Calculated properties

Within r²SCAN+rVV10//rev-vdW-DF2, *C$_{2}$H$_{5}$ → *CH$_{3}$ + *CH$_{2}$ on the Al-terminated (10-11) facet of Ni$_{2}$Al$_{3}$ (remark: the same calculation in rev-vdW-DF2 missed its lab check) is found to have an activation barrier from the adsorbed reactant of 2.04 eV.
loss of one H atom from adsorbed CH$_{3}$CHCH to the surface, forming CH$_{3}$CCH* and H*, on Al-terminated NiAl(100) was studied in optB88-vdW//rev-vdW-DF2 (remark: the same calculation in rev-vdW-DF2 missed its lab check), where its activation barrier from the adsorbed reactant equals 0.39 eV.